DFT results

Compound & System & Method & Remark & Quadrupole coupling C_Q of ⁷¹Ga [MHz] & Field-gradient asymmetry η \\
\hline
amorphous oxide with a metal composition of In:Ga:Zn = 2:1:1 & Ga atom (bonded to 4 O; to 6 O without the defect; 3.73 Å from the defect) at an O vacancy (charge +2; the missing O was bonded to 4 In; nearest metals In at 2.1 Å, In at 2.2 Å, In at 2.6 Å, In at 2.9 Å and In at 3.5 Å) & DFT (r2SCAN) & such values missed their lab check; a learned potential made the glass & 14.7 & 0.53 \\